Computed values

α-cristobalite SiO2(101) with a single-silanol surface concentration of 4.9 × 10¹⁴ cm⁻², reaction O-AlH2(NMe3)* + H2O → O-AlH(OH)(NMe3)* + H2 (co-reactant's ligand exchange; following O-H* + AlH3(NMe3) → O-AlH2(NMe3)* + H2; the grafted Al is bonded to one O of the surface), in-plane supercell area of 1.63 nm² | r2SCAN+rVV10 | zero-point correction to the barrier height measured from the adsorbed reactants -0.09 eV | zero-point energy correction to the transition-state energy relative to the separated reactants 0.03 eV | zero-point correction to the adsorption energy of the unreacted molecule 0.12 eV | ΔZPE (separated reactants → separated products) -0.09 eV